Computed values

HSE06 run on (10-10) PdPtGe surface (P63mc), 7.1 Å thick film finished: calculated band gap = 0.00 eV
HSE06 run on CsRbK4O2Cl2 (P4/m) finished: bulk modulus B = 36 GPa